DFT results

Re2Al (I4/mmm, #139), vacancy-mediated Al self-diffusion jump, jump distance 4.22 Å, fractional displacement (-1, 1, 0)
functional: PBEsol + a wind-force scattering model
remark: the same calculation in r2SCAN missed its lab check; its sign is often wrong in transition metals
wind effective charge–resistivity product K for current along the hop direction (negative if the atom is pushed with the electrons): 70 uOhm cm

TaN (P-6m2), free-standing 0.72 nm thick (0001) film, 5 atomic layers, both faces Ta-terminated
functional: RPBE on rescaled r²SCAN geometries
remark: functionals differ widely on its moments
largest atomic moment, m_max: 0.00 μB

gaseous Hf(OH), name: hydroxohafnium
functional: binary-encounter-Bethe (BEB) theory on Hartree-Fock orbitals with an ωB97M-V threshold
remark: not checked against measurements; its ionization threshold is unsure; Hartree-Fock's electronic state may differ from DFT's
σ_max (total electron-impact ionization): 8.00 Å²
E(σ_max) for electron-impact ionization: 54 eV

reaction Ir(acac)* → Ir* + acac* on Si-terminated IrSi(011) (axes b < a < c), acac: acetylacetonate
functional: optB88-vdW//rev-vdW-DF2
remark: this method puts whole depositions too far uphill
reaction energy for separately adsorbed reactants and products: 0.24 eV